First-principles data

Q: What does HSE06 give for phosphorus on the tellurium site in AgCuAl₂Te₄ (space group I4̄) (1 of 16 replaced) (remark: doubtful: the cell isn't fully relaxed)?
A: The substitution energy is 1.38 eV.

Q: What does PBEsol give for fluorine on the oxygen site (site 4 of 4) in SrCaSn₂O₆ (space group Pmn2₁) (1 of 24 replaced) (remark: doubtful: the cell isn't fully relaxed)?
A: The substitution energy is -0.09 eV.

Q: What does PBEsol give for barium on the cesium site in Cs₂VCl₄Br₂ (space group I4/mmm) (1 of 8 replaced)?
A: The substitution energy is -2.64 eV.

Task: estimate the SCAN+rVV10 result for arsenic on the sulfur site in Ag₂HgSiSSe₃ (space group Cm) (1 of 4 replaced) (remark: doubtful: it includes the strain energy of another functional's geometry).
Answer: substitution energy 1.53 eV

Task: estimate the r2SCAN result for yttrium on the calcium site in cubic perovskite RbCaH₃ (1 of 8 replaced).
Answer: substitution energy 0.91 eV

Q: What does HSE06 give for tin on the aluminum site in Ag₇Al (space group Fm3̄m) (1 of 4 replaced)?
A: The substitution energy is 0.11 eV.

Task: estimate the HSE06 result for phosphorus on the oxygen site (next to 4 Ca and 2 Sr) in SrCa₄O₅ (space group C2/m) (1 of 15 replaced).
Answer: substitution energy 7.09 eV

Task: estimate the OFR2 result for Ti substituting for Ta in Ta2Nb2Ru (space group I4/mmm) (1 in 10) (remark: doubtful: it includes the strain energy of another functional's geometry).
Answer: substitution energy -0.27 eV

Q: What does rev-vdW-DF2 give for B substituting for C (next to 4 Nb and 1 Ta) in TaNbC2 (space group P-3m1) (1 in 16) (remark: doubtful: it includes the strain energy of another functional's geometry)?
A: The substitution energy is 0.49 eV.

Task: estimate the r2SCAN+rVV10 result for Pd substituting for Co (13-fold site) in Ti5Co3 (space group P4/mmm) (1 in 12) (remark: doubtful: it includes the strain energy of another functional's geometry).
Answer: substitution energy -0.12 eV

Task: estimate the BEEF-vdW result for calcium on the strontium site (12-fold site) in Sr₃Zn₂Sn₂ (space group C2/m) (1 of 15 replaced) (remark: doubtful: it includes the strain energy of another functional's geometry).
Answer: substitution energy 0.21 eV

Task: estimate the HSE06 result for W substituting for Cd in CdSe (space group Fm-3m) (1 in 16) (remark: doubtful: it includes the strain energy of another functional's geometry).
Answer: substitution energy 3.57 eV